The etch step Cl2(g) → Cl (on 1 O) + Cl (on 1 Ti) (Cl2 breaking its Cl-Cl bond) on bare rutile-phase TiO2(110) slab (cell area 1.15 nm²) was studied in r²SCAN+rVV10 (remark: not checked against measurements; sensitive to the slab's thickness), where its forward activation barrier starting from the adsorbed reactant equals 0.62 eV, its relative energy of the transition state, with the separated reactants as zero equals 0.04 eV, its reverse barrier equals 0.78 eV and its maximum energy climb along the reaction path, from any state to a later one equals 0.62 eV. The etch step (*C)3SiH + HF(g) + HF(g) → (*C)3SiF + HF(g) + H2(g) (HF replacing H, with a second HF as the proton's relay) on 4H-SiC(0001), with one H on each top Si atom (0.98 nm² cell) was studied in r²SCAN+rVV10 (remark: this method missed its lab check on barriers; on the hexagonally stacked one of this polytype's two terraces), where its E(TS) − E(adsorbed reactants) equals 1.49 eV, its transition-state energy minus the sum of the isolated reactant energies equals 1.00 eV and its backward barrier from the surface-bound products equals 2.67 eV. Within rev-vdW-DF2//r²SCAN+rVV10, the reaction C5H9O* → C4H9* + CO* at a full inhibitor layer of pivalic acid (bound by tBuCOOH → C5H9O* + O* + ½ H2; 2.6 per nm²) on bare Mo(110) (1.54 nm² cell) (remark: r2SCAN+rVV10 missed its lab check on layers' densities and losses) is found to have a ΔE‡ of 1.73 eV. The reaction HfI4 → HfI3* + I* on bare Cu(111) (0.88 nm² cell) was studied in RPBE//r²SCAN+rVV10 (remark: r2SCAN+rVV10 missed its lab check on barriers), where its ETS − EIS, with the adsorbed state as initial state (IS) equals 0.07 eV and its transition-state level, with the zero of energy at the separated reactants equals 0.12 eV. Within HSE06-D3(BJ)//r²SCAN+rVV10 with a ωB97M-V cluster correction, the reaction AsH3(g) → AsH2* + H* (dissociative adsorption) at the two atoms of one dimer (bare Si and bare Si) on otherwise Br-covered Si(001)-2×1 (2.36 nm² cell) (remark: r2SCAN+rVV10 missed its lab check on barriers) is found to have a surface reaction barrier from the adsorbed reactant, E_act of 0.80 eV, a ΔE‡ measured from the infinitely separated reactants of -0.47 eV and a reverse barrier of 2.25 eV. The reaction O-H* + CoCp2 → O-Co(C5H5)* + CpH (CoCp2 = bis(cyclopentadienyl)cobalt) on a-SiO2 (4.1 OH/nm²) (supercell area of 1.45 nm²) was studied in r²SCAN+rVV10 (remark: this method missed its lab check on barriers; a spin crossing wasn't calculated; one patch of a glass that a learned potential made; other bonds change too; the slab has a lower form), where its ETS − EIS, with the adsorbed state as initial state (IS) equals 0.92 eV and its transition-state level, with the zero of energy at the separated reactants equals 0.02 eV. Within ωB97M-V//r²SCAN+rVV10, the reaction O-Hf(NEtMe)3* + H2O → O-Hf(NEtMe)2(OH)* + HNEtMe (co-reactant's ligand exchange; following O-H* + Hf(NEtMe)4 → O-Hf(NEtMe)3* + HNEtMe; the grafted Hf is bonded to two O of the surface) on hydroxylated monoclinic HfO2(-111) surface with terminal and bridging OH densities of 2.3 and 2.3 nm⁻², respectively (surface supercell of 1.31 nm²) (remark: r2SCAN+rVV10 missed its lab check on barriers; a higher saddle may lie on the way; the barrier may be largely the molecule's release from another site) is found to have a surface reaction barrier from the adsorbed reactant, E_act of 1.31 eV, a ΔE‡ measured from the infinitely separated reactants of -0.02 eV and a backward barrier from the adsorbed products of 0.76 eV. Within RPBE//r²SCAN+rVV10, the reaction HfCl4 → HfCl3* + Cl* on bare Pt(111) (1.07 nm² cell) (remark: r2SCAN+rVV10 missed its lab check on barriers; its electronic state is in doubt) is found to have an ETS − EIS, with the adsorbed state as initial state (IS) of 0.23 eV and a transition-state level, with the zero of energy at the separated reactants of 0.51 eV. The etch step (*Ge)3GeH + H2O(g) + H2O(g) → (*Ge)3Ge(OH) + H2(g) + H2O(g) (H2O replacing H, with a second H2O as the proton's relay) on (111)-oriented germanium in which every top surface atom carries one H atom (in-plane cell area of 1.25 nm²) was studied in RPBE//r²SCAN+rVV10 (remark: r2SCAN+rVV10 missed its lab check on barriers), where its E(TS) − E(adsorbed reactants) equals 1.70 eV, its transition-state energy minus the sum of the isolated reactant energies equals 1.73 eV, its backward barrier from the surface-bound products equals 1.72 eV and its overall activation energy (maximum energy rise from any state to any later state, desorption included) equals 1.73 eV. The reaction Mo(cht)(CO)3 → C10H7MoO3* + H* (by C-H scission, on the surface's metal atoms; Mo(cht)(CO)3 = tricarbonyl(cycloheptatriene)molybdenum) on bare TiN(100) (1.16 nm² cell) was studied in RPBE//r²SCAN+rVV10 (remark: r2SCAN+rVV10 missed its lab check on barriers; the adsorbed molecule has a nearly broken bond), where its ETS − EIS, with the adsorbed state as initial state (IS) equals 1.21 eV. Within r²SCAN+rVV10, the reaction C6H6N* + H* → aniline at a full inhibitor layer of aniline (bound by aniline + OH* → C6H6N* + H2O; 4.5 per nm²) on a-Al2O3 (7.2 OH/nm²) (supercell area of 1.11 nm²) (remark: this method missed its lab check on layers' densities and losses; one patch of a glass that a learned potential made; the slab has a lower form) is found to have a ΔE‡ of 0.21 eV, a reaction energy excluding product desorption of -0.53 eV, a reaction energy ΔE, products fully separated of 1.11 eV and a product desorption energy of 1.64 eV. Within rev-vdW-DF2//r²SCAN+rVV10, the etch step (*N)SiF3 + HF(g) + NH3(g) → *NH + NH3(g) + SiF4(g) (HF breaking the last Si-N back bond, with NH3 as the proton's relay; once the site has reacted with 2 HF; the site also has a dative bond to *NH2) on amorphous Si3N4 with 4.3 NH2 and 4.3 NH per nm² (at the Si that starts bonded to F at 1.61, F at 1.61, F at 1.63, N at 1.73 and N at 2.15 Å, whose 1.73 Å bond breaks, 1.16 nm² cell) (remark: r2SCAN+rVV10 missed its lab check on barriers; a higher saddle may lie on the way; its edge-sharing tetrahedra may be unusually reactive; one patch of a glass that a learned potential made; one site of one small amorphous model; the surface is metastable, as it has a lower form) is found to have an E(TS) − E(adsorbed reactants) of 1.06 eV and a transition-state energy minus the sum of the isolated reactant energies of -0.27 eV. Within PBE0-D3(BJ) on r²SCAN+rVV10 geometries, the reaction Zr-O + H2 → Zr-H + H-O of one molecule with one Zr-O bond in a-ZrO2 (attack on Zr bonded to 7 O, cleaving one typical 2.02 Å bond to O that links 3 Zr, at 107° and 145° to that bond) (remark: barely checked against measurements; a learned potential made the glass; other bonds change too; probably about 0.2 eV too low, to judge by coupled cluster on molecules; the search is unsure in glasses with a metal; includes the molecule's move from another atom, where it may react more easily; the attacked bond doesn't fully break) is found to have an activation energy Ea from the lowest-energy pre-reaction state at the bond of 1.39 eV. The reaction BH3(g) → BH2* + H* (dissociative adsorption) at the two atoms of one dimer (bare Ge and bare Ge) on clean Si(001)-2×1 (2.36 nm² cell) was studied in HSE06-D3(BJ)//r²SCAN+rVV10 (remark: r2SCAN+rVV10 missed its lab check on barriers), where its surface reaction barrier from the adsorbed reactant, E_act equals 0.10 eV, its ΔE‡ measured from the infinitely separated reactants equals -1.39 eV and its reverse barrier equals 0.12 eV. The etch step *WOF3 + *F → WOF4(g) (the W is an adatom, and takes F from the terrace) on W(110) with its terrace covered by 0.9 F per nm² (cell area 1.13 nm²) was studied in r²SCAN+rVV10 (remark: not checked against measurements; a higher saddle may lie on the way), where its E_act equals 0.88 eV, its backward barrier from the adsorbed product state equals 0.16 eV and its overall energy barrier, desorption included (largest energy rise from any state to any later state) equals 4.06 eV. The reaction O-H* + MoO2Cl2 → O-MoOCl2(OH)* on a-InGaZnO4 (6.9 OH/nm²) (supercell area of 1.16 nm²) was studied in ωB97M-V//r²SCAN+rVV10 (remark: r2SCAN+rVV10 missed its lab check on barriers; a lower path may exist; one patch of a glass that a learned potential made; the adsorbed molecule has a nearly broken bond; the slab has a lower form), where its ETS − EIS, with the adsorbed state as initial state (IS) equals 0.91 eV. Within optB88-vdW//r²SCAN+rVV10, the reaction Si(OH)(OtBu)3 → Si(OtBu)3* + OH* (Si(OH)(OtBu)3 = tris(tert-butoxy)(hydroxy)silane) on clean Ru(0001) surface (supercell area of 1.01 nm²) (remark: r2SCAN+rVV10 missed its lab check on barriers; a lower path may exist; crowded by its periodic images) is found to have an ETS − EIS, with the adsorbed state as initial state (IS) of 1.08 eV and a transition-state level, with the zero of energy at the separated reactants of -0.62 eV. Within rev-vdW-DF2//r²SCAN+rVV10, the etch step *NbO + *F → NbOF(g) (the Nb is an adatom, and takes F from the terrace) on Nb(110) with its terrace covered by 0.8 F per nm² (cell area 1.23 nm²) (remark: not checked against measurements; its electronic state is in doubt) is found to have an E_act of 0.74 eV and a backward barrier from the adsorbed product state of 0.59 eV. Within RPBE//r²SCAN+rVV10, the reaction PH3(g) → PH2* + H* (dissociative adsorption; PH2 goes to the Si atom and H to the Ge atom) at the two atoms of one dimer (bare Si and bare Ge) on bare Si0.75Ge0.25(001)-2×1 surface, epitaxially strained to silicon (−1.0%) (surface supercell of 2.36 nm²) (remark: r2SCAN+rVV10 missed its lab check on barriers; one random arrangement of the alloy) is found to have a surface reaction barrier from the adsorbed reactant, E_act of 0.87 eV, a ΔE‡ measured from the infinitely separated reactants of 0.19 eV and a reverse barrier of 1.37 eV. The reaction (O)2Sn(NMe2)2* + H2O → (O)2Sn(NMe2)(OH)* + HNMe2 (co-reactant's ligand exchange; following O-H* + Sn(NMe2)4 → O-Sn(NMe2)3* + HNMe2 and then O-H* + O-Sn(NMe2)3* → (O)2Sn(NMe2)2* + HNMe2; the grafted Sn is bonded to two O of the surface) on hydroxylated rutile SnO2(110), with 4.7 terminal OH and 4.7 bridging OH per nm² (1.29 nm² cell) was studied in rev-vdW-DF2//r²SCAN+rVV10 (remark: r2SCAN+rVV10 missed its lab check on barriers; a lower path may exist; sensitive to the slab's thickness; the starting fragment isn't quite the equation's), where its surface reaction barrier from the adsorbed reactant, E_act equals 0.57 eV, its ΔE‡ measured from the infinitely separated reactants equals -0.19 eV, its backward barrier from the adsorbed products equals 0.82 eV and its overall activation energy, largest rise from any state to a later one, with desorption included equals 0.88 eV. The reaction O-H* + O-GaMe2* → (O)2GaMe* + CH4 (later ligand exchange; following O-H* + GaMe3 → O-GaMe2* + CH4; the grafted Ga is bonded to one O and one OH of the surface) on hydroxylated wurtzite ZnO(0001), with 5.6 bridging OH per nm² (1.08 nm² cell) was studied in RPBE//r²SCAN+rVV10 (remark: r2SCAN+rVV10 missed its lab check on barriers; may be largely strain; the polar slab has an unscreened field), where its activation barrier from an intermediate equals 1.24 eV and its reverse barrier relative to an intermediate state equals 0.90 eV. Within rev-vdW-DF2//r²SCAN+rVV10, the etch step *TaOF2 + *F → TaOF3(g) (the Ta is an adatom, and takes F from the terrace) on Ta(110) with 3.3 F per nm² on its terrace (1.23 nm² cell) (remark: not checked against measurements; its electronic state is in doubt) is found to have an E_act of 0.74 eV, a backward barrier from the adsorbed product state of 0.22 eV and an overall energy barrier, desorption included (largest energy rise from any state to any later state) of 3.25 eV. The reaction H* + H* → H2(g) (recombinative desorption) at neighbouring atoms of two dimers in one row (Ge-H and Ge-H) on otherwise clean Ge(001)-2×1, with one B atom as the first atom's partner in its dimer (2.56 nm² cell) was studied in rev-vdW-DF2//r²SCAN+rVV10 (remark: r2SCAN+rVV10 missed its lab check on barriers), where its E_act equals 1.30 eV and its backward barrier from the adsorbed products equals 0.67 eV. Within HSE06-D3(BJ)//r²SCAN+rVV10, the reaction N-H* + MoOF4 → N-MoF4(OH)* on AlN(0001) with 0.75 ML NH2 + 0.25 ML NH3 on the surface Al atoms (supercell area of 1.00 nm²) (remark: r2SCAN+rVV10 missed its lab check on barriers; a lower path may exist; includes a surface proton's move; other bonds change too; the polar slab has an unscreened field) is found to have an ETS − EIS, with the adsorbed state as initial state (IS) of 0.75 eV.